Calculated properties

Within AM05, CuZn4O5 (space group I-4m2, tetragonal) is found to have a magnetic moment of 0.00 Bohr magnetons per atom.